Calculated properties

1. LaCoGa6 [P4/mmm], Ga_La⁰ center, supercell of 32 atoms: r2SCAN (remark: doubtful: the cell's symmetry or starting geometry may have kept it from a lower structure) average outward breathing displacement of the defect's nearest neighbours -0.021 Å, maximum atomic displacement in the host lattice 0.148 Å
2. Cd4Hg3SeTe6 [P1], V_Te⁰ center (site 3 of 6), supercell of 28 atoms: HSE06 average outward breathing displacement of the defect's nearest neighbours -0.217 Å, maximum atomic displacement in the host lattice 2.342 Å
3. Na2BiInSe4 [P2/m], V_Na⁰ center (site 2 of 2), supercell of 32 atoms: r2SCAN average outward breathing displacement of the defect's nearest neighbours 0.018 Å, maximum atomic displacement in the host lattice 0.066 Å
4. HfZnGa6 [P4/mmm], V_Hf⁰ center, supercell of 32 atoms: PBEsol average outward breathing displacement of the defect's nearest neighbours -0.097 Å, maximum atomic displacement in the host lattice 0.150 Å
5. Y5Rh2Sn [Fmmm], V_Y⁰ center (site 2 of 3), supercell of 32 atoms: r2SCAN average outward breathing displacement of the defect's nearest neighbours 0.227 Å, maximum atomic displacement in the host lattice 0.715 Å
6. Mg3Y4Ir [P4/mmm], Y_Ir⁰ center, supercell of 32 atoms: r2SCAN average outward breathing displacement of the defect's nearest neighbours 0.199 Å, maximum atomic displacement in the host lattice 0.199 Å
7. In2TeSe [R-3m], Se_Te⁰ center, supercell of 28 atoms: r2SCAN average outward breathing displacement of the defect's nearest neighbours -0.102 Å, maximum atomic displacement in the host lattice 0.103 Å
8. YSc4AlN6 [C2/m], V_N⁰ center (site 1 of 4), supercell of 36 atoms: r2SCAN average outward breathing displacement of the defect's nearest neighbours 0.081 Å, maximum atomic displacement in the host lattice 0.203 Å